Simulation summary

We ran DFT (PBEsol) on RuCoPtNi (Pmm2, no. 25) (on the lattice of FeCoPtNi) (remark: doubtful) and found that its density of states within about 0.2 eV of the Fermi energy is 1.220 states/eV per atom, its average electron speed at the Fermi level is 2.757 10⁵ m/s, its spin polarization around the Fermi energy is -8.44 % and its highest spin moment of any atom is 0.967 μB.